Relaxed structures from a DFT study of Mg on Hf's site near the interface of amorphous HfO2 on amorphous SiO2

They can include metastable forms and reference structures, such as a clean host or a free molecule. Learned potentials proposed many of the starting structures, and made any amorphous part.

A periodic cell (Hf39MgO150Si35, charge -2), relaxed in r2SCAN:
225
Lattice="11 0 0 0 11 0 0 0 24.3671" pbc="T T T"
O 7.012 3.662 0.02
Si 8.051 2.414 0.178
Hf 7.914 7.386 0.169
O 1.135 3.454 0.536
O 0.716 8.976 0.492
O 7.156 1.279 0.974
Hf 4.226 7.61 0.967
O 9.34 2.892 1.061
Hf 10.613 4.781 1.175
O 6.167 8 1.255
O 2.062 0.266 1.47
O 8.666 5.848 1.471
O 8.921 8.639 1.454
Hf 7.39 10.129 1.526
Hf 0.127 10.624 1.482
O 4.235 1.147 1.724
Hf 2.456 2.309 1.949
O 9.181 0.135 1.998
O 0.651 6.006 2.33
O 3.164 8.918 2.33
O 3.397 6.541 2.51
O 4.318 3.447 2.589
Hf 5.788 1.997 2.737
O 0.27 1.484 2.827
O 5.855 10.822 2.808
Hf 9.305 1.938 3.049
O 7.463 3.105 2.965
O 0.252 9.163 2.989
Hf 3.717 10.665 3.049
O 9.863 4.213 3.215
Hf 7.939 5.048 3.219
O 1.633 3.601 3.348
Hf 1.728 7.711 3.375
Hf 9.404 8.344 3.408
O 7.604 9.262 3.419
O 6.026 5.581 3.648
Hf 4.053 5.11 3.737
O 2.737 1.229 3.846
O 8.168 0.689 4.293
Hf 0.434 5.034 4.338
O 8.347 6.75 4.364
O 10.884 7.092 4.432
O 5.52 1.543 4.692
O 2.23 5.982 4.695
Hf 6.503 10.241 4.793
Hf 1.211 2.029 4.869
O 4.448 10.039 4.855
O 10.038 2.372 5.074
O 2.183 8.701 5.083
O 9.494 9.13 5.315
O 0.325 0.23 5.443
O 3.968 3.864 5.38
O 7.647 4.469 5.449
O 6.131 8.285 5.454
O 4.514 6.332 5.582
Hf 6.572 6.343 5.646
O 1.311 3.86 5.814
Hf 9.259 0.308 5.954
O 10.204 5.279 6.057
Hf 4.071 8.396 6.123
Hf 9.832 7.289 6.222
Hf 4.489 2.144 6.324
O 2.479 1.602 6.533
Hf 9.081 3.593 6.496
Hf 2.788 5.108 6.629
O 7.341 10.617 6.607
Hf 0.999 9.869 6.713
O 8.444 1.776 7.088
O 8.047 6.804 7.083
O 0.455 7.938 7.216
O 2.859 9.678 7.37
O 4.933 0.46 7.465
O 3.199 6.968 7.511
O 5.966 2.798 7.6
O 9.957 10.222 7.574
O 5.107 8.682 7.881
O 0.054 2.946 8.005
O 3.446 3.593 7.955
O 1.289 5.456 8.062
O 5.822 5.691 8.107
Hf 6.843 0.894 8.159
O 1.038 0.216 8.358
Hf 1.822 2.05 8.433
O 8.836 4.174 8.431
Hf 1.701 7.372 8.834
Hf 7.799 5.934 8.93
Hf 4.055 10.287 8.944
Hf 5.134 3.926 9.22
Hf 10.859 4.54 9.198
O 9.781 6.389 9.322
Hf 4.92 7.304 9.309
O 3.366 1.201 9.496
O 6.149 10.373 9.546
Hf 10.299 10.609 9.504
O 8.478 1.002 9.573
O 3.223 8.454 9.69
O 0.467 8.851 9.701
O 6.959 7.496 9.822
O 3.801 5.735 9.935
O 5.99 2.104 10.05
O 6.926 4.508 10.169
O 1.44 3.5 10.259
Hf 8.023 2.773 10.51
O 1.092 6.227 10.535
O 9.1 9.199 10.565
O 0.085 0.914 10.747
O 9.868 3.599 10.854
Hf 10.407 7.585 10.928
Hf 7.116 9.296 10.927
O 4.043 3.578 11.01
O 5.181 8.277 11.297
O 3.944 10.532 11.267
Hf 4.266 1.61 11.366
Hf 2.606 4.989 11.408
Hf 0.325 2.516 11.785
O 9.017 6.577 12.029
Si 4.229 9.247 12.196
O 7.342 10.785 12.175
O 2.429 1.822 12.317
O 7.933 2.306 12.392
O 0.351 7.948 12.604
O 5.481 1.523 12.914
O 1.001 4.254 12.939
Si 7.038 1.107 13.034
O 3.468 5.84 12.993
O 7.297 8.186 13.033
O 2.977 8.621 13.018
Si 8.427 7.054 13.424
O 5.216 9.709 13.436
O 0.312 1.748 13.654
Si 1.862 1.355 13.788
O 2.044 10.793 14.009
Si 0.087 7.604 14.141
Si 6.167 8.637 14.162
O 9.614 4.122 14.269
O 7.726 5.89 14.3
Si 4.312 6.006 14.344
Si 0.218 4.524 14.365
O 5.351 7.271 14.395
O 9.493 7.815 14.396
Si 2.378 9.284 14.382
O 7.476 0.854 14.58
O 5.078 4.589 14.593
O 0.422 6.103 14.594
O 2.744 2.146 14.874
O 1.057 8.581 14.981
Si 8.418 4.729 15.198
O 7.014 9.344 15.356
O 3.466 9.269 15.584
O 3.45 6.258 15.717
O 0.693 3.839 15.752
O 7.217 3.783 15.786
Si 7.627 10.819 15.788
Si 5.594 3.899 15.969
O 4.903 2.457 16.27
Si 3.353 1.991 16.357
O 9.157 10.856 16.361
O 9.199 5.358 16.468
O 3.068 0.498 16.876
O 0.245 1.438 16.851
O 6.755 0.296 17.062
Si 0.85 2.949 17.081
Si 3.357 9.932 17.053
O 5.067 4.836 17.207
Si 4.186 6.212 17.168
O 2.452 2.908 17.352
O 5.273 7.393 17.396
Si 9.958 0.685 17.511
O 4.718 9.873 17.848
O 2.326 9.07 17.949
Si 8.916 5.744 18.004
O 7.566 6.562 18.083
O 9.081 1.874 18.219
Si 6.152 10.397 18.245
O 3.083 6.481 18.32
O 0.11 3.514 18.418
Si 6.417 7.547 18.538
O 7.019 9.054 18.515
O 10.126 6.629 18.568
O 10.376 10.711 18.733
O 8.68 4.398 18.858
Si 2.588 7.876 19.031
Si 9.657 3.144 19.065
O 5.996 0.256 19.577
O 1.216 7.565 19.744
Si 10.662 7.283 19.943
O 5.892 7.137 20.012
O 3.645 8.398 20.149
Si 9.908 10.289 20.238
O 9.92 8.682 20.278
O 8.402 10.774 20.558
O 9.694 2.867 20.67
Si 6.999 0.531 20.798
O 7.215 2.12 20.817
Si 4.745 7.623 21.068
O 10.437 6.253 21.166
O 10.892 10.985 21.315
Si 8.383 2.873 21.638
O 3.98 6.374 21.729
O 7.825 4.34 21.99
O 5.453 8.594 22.147
O 6.278 0.081 22.155
O 1.138 2.032 22.505
O 5.182 4.241 22.592
O 0.875 7.822 22.565
Si 0.586 0.493 22.69
O 2.534 4.352 22.717
Si 10.594 6.804 22.702
Si 3.913 5.231 22.887
O 1.875 10.433 22.938
O 8.598 2.066 23.038
Si 6.667 4.624 23.11
O 9.265 7.569 23.125
Si 6.005 9.797 23.102
Si 1.941 3.059 23.494
O 6.745 6.153 23.513
Si 1.621 8.858 23.561
O 10.795 5.593 23.766
O 3.102 8.385 23.893
O 7.405 9.421 23.861
O 10.717 0.403 24.018
O 3.105 2.212 24.209
Mg 3.439 0.276 24.309
O 4.05 5.871 24.349
O 5.026 10.188 24.3

A periodic cell (Hf39MgO150Si35, charge +4), relaxed in r2SCAN:
225
Lattice="11 0 0 0 11 0 0 0 24.3671" pbc="T T T"
O 5.24 10.131 0.034
O 6.949 3.5 0.109
Hf 8.095 7.376 0.08
Mg 3.372 10.894 0.088
Si 8.065 2.309 0.225
O 0.718 8.602 0.355
O 1.208 3.349 0.54
Hf 4.296 7.61 0.861
O 7.34 1.1 1.124
O 9.325 2.893 1.116
Hf 10.639 4.659 1.113
Hf 10.874 10.262 1.183
O 1.625 0.246 1.277
O 6.235 7.973 1.295
O 8.971 8.922 1.37
Hf 7.012 9.911 1.448
O 8.783 5.965 1.529
O 4.03 0.853 1.885
Hf 2.397 2.076 1.885
O 3.194 8.973 2.103
O 0.669 5.857 2.33
O 3.487 6.537 2.401
O 9.789 0.349 2.472
O 4.16 3.348 2.577
Hf 5.663 1.903 2.738
O 0.278 9.005 2.845
O 0.418 2.148 2.908
O 7.333 3.111 2.979
O 5.728 10.707 2.952
Hf 9.157 2.067 3.161
Hf 7.912 5.103 3.189
Hf 1.768 7.612 3.162
O 1.257 3.304 3.342
O 9.772 4.205 3.307
O 7.559 9.203 3.323
Hf 9.385 8.362 3.386
Hf 3.627 10.427 3.432
Hf 4.1 5.097 3.691
O 6.024 5.59 3.695
O 2.486 1.015 3.891
O 8.034 0.678 4.328
Hf 0.305 5.11 4.361
O 8.392 6.74 4.356
O 10.942 7.154 4.442
O 2.226 5.871 4.536
O 2.674 8.683 4.613
O 5.397 1.676 4.663
Hf 6.58 10.116 4.846
Hf 1.165 1.906 5.106
O 10.006 2.272 5.147
O 4.575 10.198 5.203
O 3.818 3.82 5.301
O 9.324 9.175 5.277
O 7.658 4.469 5.498
O 6.095 8.196 5.457
O 4.475 6.249 5.606
O 0.302 0.14 5.709
O 1.265 3.887 5.776
Hf 6.554 6.238 5.769
Hf 9.194 0.311 6.013
O 10.176 5.333 6.074
Hf 4.086 8.375 6.139
Hf 9.822 7.357 6.21
Hf 4.466 2.199 6.354
Hf 9.095 3.605 6.587
Hf 2.793 5.165 6.588
O 2.45 1.624 6.657
O 7.284 10.648 6.68
O 8.387 1.812 7.127
O 8.057 6.872 7.085
O 0.463 8.043 7.14
Hf 0.809 10.068 7.304
O 2.758 9.719 7.422
O 3.19 7.018 7.485
O 4.905 0.55 7.55
O 5.932 2.872 7.598
O 9.768 10.356 7.761
O 0.051 3.102 7.878
O 3.446 3.684 7.926
O 5.069 8.768 7.928
O 1.282 5.508 8
O 5.869 5.777 8.039
Hf 6.802 0.992 8.255
O 8.822 4.248 8.482
Hf 1.854 2.264 8.551
O 0.84 0.524 8.723
Hf 1.676 7.412 8.793
Hf 7.82 6.059 8.954
Hf 4.039 10.311 8.997
Hf 10.834 4.662 9.221
O 9.823 6.51 9.24
Hf 5.125 4.016 9.258
Hf 4.916 7.343 9.355
O 3.36 1.264 9.479
O 8.452 1.173 9.641
O 0.44 8.974 9.555
O 6.136 10.44 9.594
O 3.194 8.462 9.687
O 6.947 7.607 9.804
Hf 10.063 10.839 9.765
O 3.832 5.754 9.917
O 5.981 2.204 10.045
O 1.377 3.516 10.244
O 6.877 4.652 10.187
O 1.081 6.255 10.477
Hf 7.98 2.951 10.599
O 9.071 9.278 10.661
O 9.858 3.72 10.869
Hf 10.427 7.692 10.9
O 3.984 3.619 11
Hf 7.07 9.327 11.033
O 10.805 0.9 11.199
O 3.91 10.57 11.242
O 5.131 8.312 11.283
Hf 4.198 1.66 11.412
Hf 2.602 5.061 11.458
Hf 0.267 2.631 11.908
O 8.98 6.66 11.869
O 7.352 10.94 12.115
Si 4.192 9.289 12.203
O 2.364 1.872 12.325
O 7.853 2.475 12.457
O 0.384 7.893 12.572
O 5.433 1.577 12.911
Si 7.004 1.214 13.049
O 1.067 4.338 12.972
O 3.498 5.926 12.963
O 7.29 8.229 12.985
O 2.943 8.692 13.021
Si 8.414 7.053 13.315
O 5.249 9.749 13.376
Si 1.865 1.425 13.844
O 0.333 1.919 13.791
O 1.98 10.855 13.996
O 7.719 5.848 14.123
Si 0.084 7.613 14.132
O 9.677 4.173 14.22
Si 6.176 8.675 14.155
Si 4.333 6.048 14.338
O 9.478 7.781 14.299
Si 0.269 4.572 14.431
O 5.37 7.313 14.38
Si 2.325 9.35 14.386
O 7.435 0.902 14.564
O 5.075 4.618 14.557
O 0.476 6.149 14.648
O 2.815 2.17 14.889
O 0.989 8.659 14.95
Si 8.417 4.749 15.103
O 7.039 9.383 15.317
O 3.426 9.325 15.566
O 7.236 3.791 15.692
O 3.465 6.301 15.701
O 0.699 3.872 15.815
Si 7.634 10.86 15.763
Si 5.626 3.926 15.925
O 4.955 2.49 16.265
O 9.175 10.928 16.265
Si 3.412 2.028 16.389
O 9.132 5.434 16.378
O 3.161 0.537 16.924
O 0.3 1.432 16.875
O 6.762 0.312 17.04
Si 0.886 2.951 17.132
Si 4.214 6.235 17.142
Si 3.365 9.958 17.055
O 5.107 4.869 17.169
O 5.354 7.386 17.346
O 2.494 2.938 17.365
Si 9.984 0.668 17.467
O 4.758 9.786 17.796
Si 8.915 5.71 17.947
O 2.322 9.122 17.957
O 7.585 6.541 18.166
Si 6.164 10.399 18.212
O 9.134 1.815 18.265
O 3.147 6.556 18.31
O 0.148 3.486 18.476
O 10.149 6.585 18.485
Si 6.46 7.577 18.532
O 7.067 9.077 18.49
O 10.308 10.554 18.601
O 8.7 4.347 18.773
Si 2.57 7.916 19.018
Si 9.68 3.114 19.084
O 5.957 0.272 19.529
O 1.193 7.557 19.702
Si 10.645 7.223 19.87
O 5.87 7.218 19.996
Si 9.833 10.201 20.114
O 3.581 8.412 20.2
O 9.874 8.595 20.268
O 8.353 10.713 20.496
O 9.668 2.872 20.699
Si 6.965 0.495 20.753
O 7.194 2.074 20.896
Si 4.684 7.571 21.038
O 10.456 6.145 21.074
O 10.849 10.97 21.12
O 3.953 6.241 21.595
Si 8.38 2.825 21.684
O 7.844 4.287 22.114
O 6.228 10.956 22.085
O 5.331 8.447 22.256
Si 0.472 0.354 22.547
O 1.106 7.49 22.495
O 1.051 1.884 22.569
Si 10.725 6.59 22.608
O 2.584 4.151 22.71
O 5.208 4.227 22.678
Si 3.88 5.151 22.799
O 1.704 10.261 22.816
Si 6.034 9.689 23.033
O 8.61 2.003 23.092
O 9.494 7.477 23.13
Si 6.688 4.546 23.226
Si 1.641 8.703 23.409
Si 1.974 2.867 23.484
O 10.815 5.372 23.688
O 6.831 6.063 23.715
O 7.437 9.258 23.741
O 10.459 0.101 23.778
O 3.175 8.619 23.884
O 3.088 1.934 24.213
O 3.924 5.969 24.191

A periodic cell (Hf39MgO150Si35, charge -1, net moment 1 μB), relaxed in r2SCAN:
225
Lattice="11 0 0 0 11 0 0 0 24.3671" pbc="T T T"
O 7 3.659 0.025
O 4.034 5.87 -0.002
Hf 7.91 7.393 0.142
Si 8.039 2.41 0.168
O 0.706 8.958 0.496
O 1.131 3.451 0.59
O 7.152 1.276 0.977
Hf 4.218 7.595 0.985
O 9.329 2.889 1.059
Hf 10.572 4.774 1.155
O 6.154 8.014 1.258
O 8.906 8.637 1.449
O 2.049 0.247 1.481
O 8.653 5.842 1.462
Hf 7.357 10.118 1.506
Hf 0.111 10.604 1.475
O 4.21 1.141 1.738
O 9.17 0.123 2.01
Hf 2.436 2.281 1.969
O 0.623 5.963 2.359
O 3.159 8.903 2.356
O 3.36 6.528 2.534
O 4.278 3.437 2.603
Hf 5.771 1.997 2.731
O 0.269 1.49 2.831
O 5.845 10.829 2.814
Hf 9.285 1.923 3.042
O 7.451 3.094 2.968
O 0.241 9.15 2.999
Hf 3.717 10.648 3.056
O 9.836 4.194 3.218
Hf 7.912 5.042 3.201
Hf 1.722 7.719 3.406
Hf 9.379 8.341 3.4
O 7.582 9.258 3.406
O 1.632 3.572 3.492
Hf 4.033 5.1 3.745
O 6.002 5.573 3.653
O 2.713 1.189 3.857
O 8.156 0.683 4.306
Hf 0.375 5.055 4.318
O 8.337 6.736 4.347
O 10.875 7.105 4.443
O 5.504 1.565 4.688
O 2.202 5.946 4.742
Hf 6.508 10.239 4.79
Hf 1.175 1.932 4.875
O 4.453 10.055 4.874
O 10.039 2.351 5.08
O 2.204 8.687 5.104
O 9.439 9.111 5.322
O 0.301 0.162 5.423
O 3.937 3.875 5.402
O 7.635 4.468 5.444
O 6.133 8.285 5.46
O 4.502 6.346 5.595
Hf 6.574 6.34 5.646
O 1.309 3.833 5.839
Hf 9.238 0.285 5.968
O 10.211 5.267 6.047
Hf 4.088 8.425 6.143
Hf 9.834 7.3 6.231
Hf 4.487 2.144 6.328
O 2.473 1.592 6.533
Hf 9.066 3.583 6.487
O 7.328 10.623 6.617
Hf 2.865 5.183 6.665
Hf 0.992 9.876 6.761
O 8.457 1.769 7.106
O 8.051 6.794 7.073
O 0.467 7.942 7.214
O 2.849 9.679 7.414
O 4.928 0.471 7.48
O 5.971 2.804 7.596
O 3.259 6.993 7.564
O 9.951 10.198 7.585
O 0.128 3.053 7.818
O 5.123 8.711 7.9
O 3.453 3.604 7.957
O 1.314 5.497 8.018
O 5.83 5.692 8.097
Hf 6.838 0.902 8.173
O 0.994 0.274 8.349
Hf 1.85 2.069 8.449
O 8.869 4.18 8.419
Hf 1.715 7.403 8.848
Hf 7.805 5.94 8.927
Hf 4.077 10.29 8.974
Hf 5.146 3.928 9.227
Hf 10.876 4.585 9.165
O 9.798 6.409 9.286
Hf 4.929 7.31 9.314
O 3.368 1.208 9.497
Hf 10.277 10.625 9.519
O 8.494 1.009 9.577
O 6.165 10.389 9.562
O 3.234 8.461 9.719
O 0.475 8.869 9.695
O 6.974 7.504 9.81
O 3.819 5.735 9.941
O 6 2.112 10.049
O 1.435 3.495 10.202
O 6.942 4.511 10.16
Hf 8.035 2.778 10.518
O 1.088 6.211 10.497
O 9.108 9.205 10.575
O 0.088 0.924 10.746
O 9.888 3.61 10.806
Hf 10.407 7.592 10.921
Hf 7.123 9.299 10.948
O 4.043 3.578 11.007
O 5.194 8.283 11.29
O 3.96 10.54 11.266
Hf 4.276 1.615 11.385
Hf 2.618 4.991 11.414
Hf 0.331 2.53 11.778
O 9.006 6.58 11.991
Si 4.239 9.248 12.194
O 7.367 10.801 12.171
O 2.429 1.837 12.305
O 7.96 2.317 12.396
O 0.376 7.907 12.583
O 5.506 1.537 12.911
O 1.008 4.267 12.919
Si 7.063 1.116 13.042
O 3.479 5.847 12.981
O 7.305 8.19 13.021
O 2.986 8.625 13.006
Si 8.43 7.046 13.4
O 5.235 9.713 13.424
O 0.315 1.762 13.639
Si 1.864 1.362 13.78
O 2.045 10.798 13.975
Si 0.103 7.592 14.129
Si 6.18 8.64 14.162
O 9.625 4.135 14.254
O 7.727 5.884 14.271
Si 4.321 6.011 14.341
Si 0.229 4.525 14.361
O 5.359 7.276 14.386
O 9.506 7.801 14.362
Si 2.381 9.293 14.369
O 7.495 0.856 14.583
O 5.082 4.59 14.581
O 0.449 6.1 14.597
O 2.754 2.146 14.861
O 1.055 8.592 14.956
Si 8.422 4.735 15.186
O 7.033 9.345 15.347
O 3.47 9.279 15.566
O 0.698 3.828 15.741
O 3.454 6.264 15.707
O 7.222 3.787 15.77
Si 7.649 10.816 15.791
Si 5.599 3.899 15.958
Si 3.363 1.992 16.348
O 4.913 2.453 16.252
O 9.179 10.851 16.357
O 9.195 5.376 16.453
O 0.262 1.434 16.849
O 3.068 0.5 16.862
Si 3.362 9.934 17.041
O 6.778 0.289 17.064
Si 0.862 2.947 17.078
O 5.065 4.833 17.194
Si 4.18 6.207 17.166
O 2.465 2.914 17.339
O 5.261 7.39 17.409
Si 9.977 0.679 17.511
O 4.726 9.878 17.827
O 2.334 9.065 17.931
Si 8.909 5.746 17.995
O 7.547 6.544 18.086
O 9.099 1.866 18.22
Si 6.158 10.392 18.24
O 3.069 6.47 18.311
O 0.122 3.514 18.413
Si 6.409 7.539 18.547
O 7.016 9.044 18.522
O 10.109 6.643 18.563
O 10.393 10.701 18.732
O 8.688 4.393 18.84
Si 2.584 7.872 19.016
Si 9.668 3.143 19.059
O 5.993 0.254 19.569
O 1.208 7.578 19.731
Si 10.658 7.289 19.934
O 5.889 7.133 20.028
O 3.64 8.389 20.14
Si 9.911 10.291 20.235
O 9.92 8.684 20.297
O 8.407 10.784 20.543
O 9.694 2.878 20.668
Si 7.002 0.536 20.782
O 7.212 2.126 20.808
Si 4.733 7.622 21.07
O 10.45 6.252 21.158
O 10.888 10.994 21.319
Si 8.379 2.878 21.628
O 3.966 6.38 21.748
O 7.814 4.341 21.994
O 6.288 0.083 22.144
O 5.424 8.603 22.157
O 1.115 2.038 22.542
O 5.165 4.24 22.605
O 0.907 7.798 22.579
Si 0.571 0.493 22.698
Si 10.615 6.79 22.693
O 2.518 4.351 22.752
Si 3.898 5.231 22.898
O 8.591 2.07 23.033
O 1.863 10.434 22.952
Si 6.655 4.621 23.11
O 9.289 7.552 23.134
Si 6.005 9.806 23.091
Si 1.926 3.059 23.528
O 6.731 6.15 23.52
Si 1.624 8.856 23.57
O 10.804 5.57 23.756
O 7.406 9.406 23.843
O 3.115 8.424 23.931
O 10.696 0.388 24.024
O 3.083 2.201 24.243
Mg 3.433 0.26 24.306
O 5.066 10.231 24.313

A periodic cell (Hf39MgO150Si35, charge -1, net moment 1 μB), relaxed in r2SCAN:
225
Lattice="11 0 0 0 11 0 0 0 24.3671" pbc="T T T"
O 6.998 3.66 0.026
Hf 7.909 7.398 0.146
Si 8.034 2.409 0.175
O 0.706 8.954 0.502
O 1.126 3.455 0.598
O 7.152 1.272 0.982
Hf 4.222 7.591 0.985
O 9.324 2.894 1.064
Hf 10.569 4.775 1.159
O 6.157 8.013 1.265
O 8.907 8.645 1.45
O 2.051 0.232 1.498
O 8.652 5.852 1.473
Hf 7.357 10.125 1.514
Hf 0.108 10.601 1.483
O 4.203 1.141 1.762
O 9.17 0.126 2.022
Hf 2.417 2.271 1.99
O 0.629 5.966 2.359
O 3.159 8.891 2.361
O 3.363 6.514 2.526
O 4.269 3.432 2.623
O 0.273 1.501 2.816
Hf 5.761 1.996 2.768
O 5.841 10.828 2.825
Hf 9.292 1.929 3.046
O 7.447 3.094 2.975
O 0.24 9.138 2.997
Hf 3.708 10.641 3.065
O 9.837 4.2 3.22
Hf 7.91 5.041 3.207
Hf 1.716 7.693 3.379
Hf 9.377 8.334 3.398
O 7.588 9.262 3.418
O 1.626 3.565 3.513
O 6.001 5.566 3.665
Hf 4.028 5.097 3.758
O 2.7 1.174 3.883
O 8.148 0.694 4.311
Hf 0.376 5.051 4.33
O 8.338 6.733 4.36
O 10.873 7.097 4.443
O 5.474 1.559 4.715
O 2.203 5.952 4.737
Hf 6.498 10.238 4.797
Hf 1.184 1.939 4.918
O 4.447 10.03 4.876
O 10.044 2.363 5.086
O 2.192 8.687 5.092
O 9.464 9.112 5.318
O 0.282 0.166 5.397
O 3.916 3.861 5.405
O 7.638 4.462 5.454
O 6.138 8.271 5.462
O 4.504 6.326 5.606
Hf 6.575 6.324 5.661
O 1.302 3.852 5.858
Hf 9.236 0.283 5.963
O 10.208 5.266 6.057
Hf 4.103 8.398 6.142
Hf 9.821 7.294 6.228
Hf 4.444 2.145 6.371
Hf 9.071 3.58 6.5
O 2.439 1.604 6.584
Hf 1.028 9.805 6.638
O 7.322 10.625 6.614
Hf 2.863 5.163 6.689
O 8.469 1.764 7.119
O 8.052 6.793 7.081
O 0.452 7.936 7.218
O 2.857 9.629 7.394
O 4.935 0.458 7.478
O 5.966 2.797 7.61
O 3.275 6.981 7.576
O 9.9 10.176 7.586
O 0.126 3.066 7.831
O 5.141 8.708 7.892
O 3.456 3.616 7.976
O 1.308 5.523 8.025
O 5.846 5.699 8.097
O 1.014 0.161 8.217
Hf 6.844 0.903 8.176
O 8.872 4.188 8.43
Hf 1.74 1.971 8.566
Hf 1.726 7.434 8.842
Hf 7.813 5.943 8.937
Hf 4.082 10.285 8.958
Hf 5.141 3.934 9.229
Hf 10.884 4.613 9.163
O 9.803 6.426 9.3
Hf 4.954 7.32 9.316
Hf 10.325 10.643 9.443
O 3.37 1.193 9.491
O 8.517 1.026 9.598
O 6.173 10.393 9.56
O 3.256 8.466 9.722
O 0.498 8.902 9.708
O 6.999 7.521 9.81
O 3.858 5.741 9.952
O 6.004 2.113 10.058
O 1.456 3.585 10.22
O 6.94 4.524 10.17
O 0.32 1.163 10.339
Hf 8.031 2.793 10.523
O 1.112 6.266 10.504
O 9.141 9.255 10.576
O 9.887 3.624 10.815
Hf 10.418 7.627 10.924
Hf 7.151 9.317 10.942
O 4.044 3.576 11.011
O 5.219 8.291 11.289
O 3.969 10.54 11.264
Hf 4.294 1.614 11.379
Hf 2.639 5.022 11.396
Hf 0.353 2.562 11.733
O 9.023 6.606 12.002
Si 4.254 9.249 12.189
O 7.365 10.811 12.178
O 2.433 1.821 12.28
O 7.96 2.323 12.401
O 0.368 7.956 12.594
O 5.505 1.547 12.922
O 0.991 4.232 12.92
O 3.467 5.858 12.99
O 7.314 8.205 13.028
O 3.006 8.605 12.999
Si 7.062 1.126 13.05
Si 8.435 7.06 13.41
O 5.236 9.722 13.426
O 0.28 1.659 13.522
Si 1.843 1.321 13.733
O 2.051 10.765 13.949
Si 0.103 7.601 14.133
O 9.605 4.13 14.248
Si 6.18 8.648 14.163
O 7.726 5.894 14.271
Si 4.317 6.022 14.342
Si 0.207 4.522 14.352
O 5.361 7.282 14.384
O 9.509 7.808 14.384
Si 2.399 9.269 14.363
O 7.496 0.861 14.591
O 5.075 4.6 14.57
O 0.442 6.095 14.567
O 2.681 2.126 14.842
O 1.079 8.569 14.97
Si 8.406 4.734 15.184
O 7.024 9.349 15.357
O 3.486 9.273 15.561
O 0.67 3.816 15.727
O 3.453 6.271 15.71
O 7.205 3.783 15.76
Si 7.638 10.82 15.799
Si 5.58 3.895 15.943
O 4.877 2.45 16.206
Si 3.329 1.982 16.316
O 9.166 10.842 16.37
O 9.182 5.367 16.454
O 3.053 0.491 16.842
O 0.243 1.429 16.843
Si 3.359 9.929 17.035
O 6.765 0.298 17.068
Si 0.843 2.942 17.069
O 5.054 4.822 17.187
Si 4.177 6.202 17.169
O 2.447 2.909 17.318
O 5.257 7.385 17.415
Si 9.965 0.675 17.519
O 4.717 9.885 17.833
O 2.333 9.055 17.922
Si 8.903 5.743 17.997
O 7.547 6.551 18.089
O 9.087 1.863 18.226
Si 6.15 10.397 18.245
O 3.066 6.462 18.315
O 0.109 3.512 18.406
O 7.008 9.049 18.521
O 10.109 6.633 18.563
Si 6.406 7.541 18.552
O 10.389 10.705 18.743
O 8.678 4.391 18.843
Si 2.581 7.868 19.015
Si 9.658 3.141 19.061
O 5.99 0.255 19.578
O 1.204 7.58 19.729
Si 10.654 7.286 19.934
O 5.889 7.137 20.032
O 3.636 8.386 20.139
Si 9.907 10.288 20.244
O 9.913 8.681 20.293
O 8.402 10.78 20.555
O 9.693 2.877 20.669
Si 6.998 0.535 20.791
O 7.213 2.125 20.814
Si 4.729 7.623 21.073
O 10.448 6.252 21.16
O 10.886 10.986 21.329
Si 8.379 2.877 21.634
O 3.962 6.378 21.749
O 7.818 4.342 21.997
O 6.281 0.086 22.152
O 5.418 8.605 22.161
O 1.114 2.036 22.552
O 5.169 4.242 22.601
O 0.905 7.799 22.58
Si 0.571 0.491 22.706
Si 10.611 6.793 22.695
O 2.522 4.344 22.76
Si 3.9 5.229 22.898
O 8.592 2.07 23.039
O 1.863 10.433 22.961
Si 6.657 4.622 23.112
O 9.287 7.559 23.135
Si 5.998 9.807 23.098
Si 1.924 3.057 23.54
O 6.736 6.151 23.522
Si 1.624 8.854 23.575
O 10.797 5.574 23.76
O 7.401 9.41 23.85
O 3.113 8.416 23.934
O 10.697 0.386 24.033
Mg 3.43 0.26 24.322
O 3.073 2.196 24.262
O 5.059 10.227 24.321
O 4.042 5.867 24.364
